Simulation summary

* tetragonal AlN in #136, $\mathrm{Ga_{Al}}$ defect, 1 out of 32: PET-MAD-S 1.6 (machine-learned potential) substitution energy E$_{sub}$ 2.0 eV
* Ca2Zn3Al in P63/mmc, (10-10) surface, 4.8 Å film: DFT (PBEsol) surface energy σ 0.9 J m⁻²
* Ga2Al3AsSb4 in Cm: r2SCAN meta-GGA ΔE$_{f}$ -0.3 eV per atom
* monoclinic ZnBi$_{2}$O$_{4}$ in #12, (010) surface, 5.1-Å-thick slab: r2SCAN meta-GGA ionization energy 5.1 eV
* AuCuGe4P4 in P2/c: GAM volume 21 Å3/atom
* orthorhombic Ti$_{7}$VSi$_{8}$ in #47, $\mathrm{Ta_{Ti}}$ defect (site 5 of 5), 1 out of 14: DFT (PBEsol) DOS near E$_{F}$ (about ±0.4 eV) 0.639 states/eV per atom
* rhombohedral Y$_{2}$BiTe in #166, (11$\bar{2}$0) surface, 8.7-Å-thick slab: r2SCAN meta-GGA DOS near E$_{F}$ (about ±0.2 eV) 0.604 states/eV per atom
* hexagonal Ti$_{2}$Al in #194, neutral $\mathrm{Vac_{Ti}}$ defect (11-fold site), 36-atom host supercell, Al-rich regime: MACE-MPA-0 (machine-learned potential) energy of formation 1.1 eV
* rhombohedral Mg$_{4}$PdAu$_{2}$ in #166, (0001) surface, 7.3-Å-thick slab: SOGGA (remark: doubtful) DOS near E$_{F}$ (about ±0.2 eV) 0.416 states/eV per atom
* Ba2HfTe4 in P21/m, V substituting for Hf, 1 in 4: vdW-DF-cx total spin moment m$_{s}$ of the cell 1 μB, largest local magnetic moment (spin contribution) 1.164 μB
* monoclinic Co$_{3}$PtCu$_{8}$Al$_{2}$ in #6: MACE-MPA-0 (machine-learned potential) ΔE$_{f}$ 0.0 eV per atom
* monoclinic Ba$_{4}$AgAuO$_{4}$F$_{2}$ in #12: N12-SX calculated E$_{g}$ 3.7 eV
* hexagonal YRh$_{3}$B$_{2}$ in #191, $\mathrm{Cl_{B}}$ defect, 1 out of 12: HSE06 hybrid DFT (remark: doubtful: the cell isn't fully relaxed) substitution energy E$_{sub}$ 1.9 eV
* monoclinic Y$_{6}$Sb$_{5}$Se in #12, neutral $\mathrm{Vac_{Y}}$ defect (site 2 of 2), 36-site supercell: r2SCAN+SOC DOS near E$_{F}$ (about ±0.4 eV) 0.164 states/eV per atom
* orthorhombic WRu$_{6}$Al$_{5}$ in #65, (010) surface, 12.7-Å-thick slab: HSE06 hybrid DFT DOS near E$_{F}$ (about ±0.2 eV) 0.326 states/eV per atom
* orthorhombic Fe$_{3}$Al$_{2}$B$_{2}$ in #65: r2SCAN meta-GGA polycrystalline P-wave velocity 7.102 km s⁻¹, transverse wave speed c$_{T}$ in a polycrystalline solid 4.020 km s⁻¹, Debye temperature from elastic constants 623.9 K
* monoclinic Sc$_{4}$RuPd$_{2}$Zn in #12: r2SCAN meta-GGA DOS near E$_{F}$ (about ±0.4 eV) 0.547 states/eV per atom
* orthorhombic YPt$_{2}$Ge in #62, (001) surface, 8.3-Å-thick slab: BLYP calculated E$_{g}$ 0.0 eV
* monoclinic Sc$_{3}$Ru$_{2}$Co in #12, $\mathrm{Mo_{Ru}}$ defect, 1 out of 8: r2SCAN+rVV10 DOS near E$_{F}$ (about ±0.4 eV) 0.640 states/eV per atom
* tetragonal AgAuCu$_{2}$In$_{8}$ in #139: r2SCAN meta-GGA volume 22 Å3/atom
* orthorhombic H$_{2}$MoO$_{3}$Cl$_{2}$ in #31, $\mathrm{W_{Mo}}$ defect, 1 out of 4: HSE06 hybrid DFT (remark: doubtful: it includes the strain energy of another functional's geometry) substitution energy E$_{sub}$ -0.5 eV
* trigonal SrLa$_{2}$ in #164, (10$\bar{1}$1) surface, 9.3-Å-thick slab: r2SCAN+D4 DOS near E$_{F}$ (about ±0.2 eV) 1.639 states/eV per atom
* Mg14InBi in P4/mmm, neutral Mg interstitial, 32-atom cell: MGGAC DOS near E$_{F}$ (about ±0.4 eV) 0.361 states/eV per atom
* Fe3O4 in I41/amd, Sn substituting for Fe (4-fold site), 1 in 12: DFT (PBEsol) (remark: doubtful: the cells may be in different spin or electronic states, so their differences needn't come from the stated change) DOS near E$_{F}$ (about ±0.4 eV) 0.834 states/eV per atom, DOS spin polarization near E$_{F}$ -36.78 %, total spin moment m$_{s}$ of the cell 48.86 μB, largest local magnetic moment (spin contribution) 3.719 μB